crystal	symmetry	theory	volume [Å³ per atom]
AsO3Sc	Pnma	HSE06	11.9